{"compound": "CdSnCs2I6", "space_group": "#83", "method": "LDA", "electron effective mass [electron masses]": 0.37}
{"compound": "rock-salt barium monoselenide", "method": "LDA", "electron effective mass [electron masses]": 0.39}
{"compound": "SbAsSSeI2", "space_group": "#6", "system": "m/n superlattice, m = 1, n = 1", "method": "PBE+D3(BJ)", "electron effective mass [electron masses]": 0.28}
{"compound": "zirconium chloride", "space_group": "#13", "method": "LDA", "remark": "doubtful", "electron effective mass [electron masses]": 2.24}
{"compound": "ordered BaTe0.5Se0.5", "space_group": "#123", "system": "m/n superlattice, m = 3, n = 3", "method": "LDA", "remark": "doubtful", "electron effective mass [electron masses]": 0.36}
{"compound": "RbSnBr3", "space_group": "Pm-3m", "method": "LDA", "remark": "doubtful: the gap is so narrow that the bands may be inverted", "electron effective mass [electron masses]": 0.05}
{"compound": "Na2BiSbS3Te", "space_group": "Cm", "system": "1 + 1 superlattice", "method": "LDA", "electron effective mass [electron masses]": 0.20}
{"compound": "CdMgCs2Br6", "space_group": "#164", "system": "m/n superlattice, m = 1, n = 1", "method": "LAK", "electron effective mass [electron masses]": 0.51}